Computed values

[HSE06] 4H-carborundum (P6_3mc), pair made of fluorine incorporated on the carbon sublattice and phosphorus incorporated on the carbon sublattice (F_C–P_C), in its lowest form at each charge (remark: not checked against measurements): minimum principal component of the elastic dipole tensor, charge state +2, Fermi level at the valence band maximum (positive for expansion) = 9.0 eV, median eigenvalue of Pij for q = +2 and EF = Ev (positive = lattice expansion) = 19.0 eV, maximum principal elastic dipole, charge +2, EF − E_VBM = 0 (positive for expansion) = 36.8 eV